Compound & Space group & Case & Theory & Remark & Result \\
\hline
Sn$_{2}$Pd$_{10}$TeSe$_{3}$ & Amm2 & - & r2SCAN+D3(BJ) & - & formation energy -0.43 eV per atom \\
marcasite-type RuN$_{2}$ (100) & - & slab thickness = 6.1 Å & HSE06 hybrid DFT & doubtful: it includes the strain energy of another functional's geometry & surface energy 2.86 J/m² \\